MoVPt2S8 [P2]
functional: r²SCAN+rVV10
⟨d⟩ from the S site to its 3 NNs: 2.406 Å

CaScSeS [R3m]
functional: DFT-LDA
average volume per atom: 19.9 Å³/atom